Compound & Symmetry & System & Functional & Band gap by r2SCAN+U+V [eV] \\
\hline
MoCl2 & C2/m & element: Mo & r²SCAN+U+V (U and V by linear response) & 3.78 \\
FeO(OH) & Cmc21 & element: Fe & r²SCAN+U+V (U and V by linear response) & 3.66 \\
CoFe2O2F4 & P42/mnm & element: Co & r²SCAN+U+V (U and V by linear response) & 3.63 \\
TlCoCl3 & Pnma & element: Co & r²SCAN+U+V (U and V by linear response) & 4.24 \\